Task: estimate the DFT (r2SCAN) result for a (100)-oriented surface of BiAgRb2Cl6 (I4/m, no. 87) (14.6 Å thick film).
Answer: E_vac − E_CBM 3.69 eV

Q: What does hybrid DFT (HSE06) give for the (10-10) surface of Cd5ZnTe6 (P31m) (13.6 Å film)?
A: The E_vac − E_CBM is 3.61 eV.

Q: What does hybrid DFT (HSE06) give for a (100)-oriented surface of CuRbO2 (C2/c, no. 15) (15.9 Å thick film)?
A: The E_vac − E_CBM is 3.90 eV.

Task: estimate the vdW-DF2 result for a (11-20)-oriented surface of Sc2SiSe (R-3m, no. 166) (3.8 Å thick film).
Answer: E_vac − E_CBM 3.87 eV

Task: estimate the MS-B86bl result for an isolated sheet of PdGeSe4 (P2/m, no. 10) (layer count 1).
Answer: E_vac − E_CBM 4.97 eV

Task: estimate the DFT (r2SCAN) result for a (010)-oriented surface of Cu2GeS3 (Cmc21, no. 36) (9.6 Å thick film).
Answer: E_vac − E_CBM 4.24 eV

Q: What does DFT-PBEsol give for a slab model of the (100) surface of Al2SrTe4 (thickness ≈ 12 Å, indices referred to the ordered cell)?
A: The E_vac − E_CBM is 3.74 eV.

Q: What does sX-LDA give for the (10-10) surface of CsMgI3 (P63/mmc) (14.1 Å film)?
A: The E_vac − E_CBM is 2.12 eV.